DFT (PBEsol) gives In3Ga4Ge2 (P-62m) (remark: without LO-TO splitting) a highest optical phonon frequency at Γ of 157 1/cm. HSE06 hybrid DFT predicts that the (100) facet of zinc phosphide ZnP2 (Pna21) (4.6 Å slab) has a surface energy of 0.5 J m-2. optB86b-vdW gives VCrB2 (Amm2) a DOS within ~0.4 eV of E_F of 0.544 states/eV per atom. r2SCAN meta-GGA gives the (11-20) facet of zirconium aluminum nitride Zr2AlN (R-3m) (4.8 Å slab) a surface energy of 1.9 J m-2. SOGGA predicts that a neutral V vacancy (site 2 of 7) in V15Co (Cmmm) (32-atom cell) has a DOS within ~0.4 eV of E_F of 1.497 states/eV per atom. WC gives Fe2Rh8PtAuGa4 (I4/mmm) a magnetic moment of 0.5 Bohr magnetons per atom. r2SCAN meta-GGA predicts that the (100) facet of Ca-Zn-Sn compound CaZn2Sn2 (I4/mmm) (4.5 Å slab) has a DOS within ~0.2 eV of E_F of 0.281 states/eV per atom. HSE06 hybrid DFT predicts that ordered Cd0.2Hg0.2Zn0.6Te(11-20) surface (R3m) (4.4 Å slab) has an electron affinity of 3.1 eV.